Calculated properties

PbZrBr6, sheet | DFT (PBEsol) | calculated min. direct gap 2.725 eV